Calculations on a Cl-on-Se substitution (Cl(Se)) (next to 1 Cd and 3 Cu) in CuCdSe2 (space group R3m) (Cl doping level: 7.14%) with DFT (PBEsol) yield a cell length a of 4.081 Å, a unit-cell edge length c of 20.06 Å, a mean dopant–neighbour distance over the 4 closest atoms of 2.715 Å and a per-atom volume change ΔV/V_0 of 1.542 %.
With DFT-LDA, we obtain for NbSe2 (space group P63/mmc) (remark: doubtful: it includes the strain energy of another functional's geometry) a ΔE_f of -0.90 eV atom⁻¹.
Calculations on spherocobaltite (cobalt carbonate) with optB88-vdW (remark: not the ground state) yield a largest on-site spin moment of 2.605 μ_B.
With DFT (PBEsol), we obtain for WZrBi2O8 (space group C2) a cell length a of 7.104 Å, a b lattice parameter of 11.21 Å and a unit-cell edge length c of 5.124 Å.
Calculations on the (001) surface of α-cristobalite GeO2 (space group P41212) (9.0 Å film) with PBE+D3 yield a γ_surf of 1.50 J m-2.
With EAM (force field), we obtain for Al3Cu4 (space group C2/m) a volume per atom of 12.8 Å³/atom.
Calculations on hexagonal close-packed lead (0001) (slab thickness = 14.9 Å) with DFT (PBEsol) yield a vacuum work function of 3.83 eV. As measured, Pb (A1 (fcc), Fm-3m) has a work function of 4.02 eV (thermionic emission).
With DFT-LDA, we obtain for a 2D sheet of tin monoxide (SnO) (space group Pmn21) (4 monolayers) a CBM depth below vacuum of 3.64 eV. Experimentally, SnO (P4/nmm) has an electron affinity of 3.8 eV (printed film about 4 nm thick, UPS).